Compound	Symmetry	Theory	Mean electron mass [electron masses]
ordered Mg$_3$P$_{1.5}$As$_{0.5}$	#166	PBE+D3(BJ)	0.12